When ZnInF5 [C2/c] is calculated with r²SCAN+D3(BJ)-ATM, the calculated largest E_g near the Fermi energy is 3.835 eV and the calculated HOMO-LUMO energy gap ΔE_HL is 3.835 eV.
We ran r2SCAN on NiB2SiO6 [R-3] and found that its calculated largest E_g near the Fermi energy is 3.298 eV and its calculated HOMO-LUMO energy gap ΔE_HL is 3.298 eV.
We ran TASK on As on the Se site (site 3 of 3) in K2TeSe3 [P21/c] (1 of 12 replaced) and found that its calculated largest E_g near the Fermi energy is 0.605 eV and its calculated HOMO-LUMO energy gap ΔE_HL is 0.000 eV.
When Nb substituting for Mo in Bi2MoO6 [P42/mnm] (1 in 4) is calculated with HSE06, the calculated largest E_g near the Fermi energy is 1.427 eV and the calculated HOMO-LUMO energy gap ΔE_HL is 0.000 eV. Measurements on undoped Bi2MoO6 (Pca21) find a band gap of 2.8 eV.